Simulation summary

[AM05] FePdAl2 (space group P4/mmm), (110) surface, 4.1 Å film (remark: doubtful: it includes the strain energy of another functional's geometry): surface energy = 2.04 J/m2
[BEEF-vdW] Rb2MnSe2 (rubidium manganese selenide) (space group #72), Co-on-Mn substitution, substituted fraction x = 1/6 (remark: not the ground state; doubtful): calculated widest gap near the Fermi level = 0.549 eV
[HSE06+D3(BJ)] CdI2-type HfTe2, Gd-on-Hf substitution, substituted fraction x = 1/9: net spin moment of the cell = 6.933 μB, largest spin moment on one atom = 6.893 μB
[PBEsol+DMFT] Fe4CoPd2Ni (space group P4/mmm): largest lasting moment of a d shell in the paramagnet = 2.358 μB, largest instantaneous moment of a d shell = 2.662 μB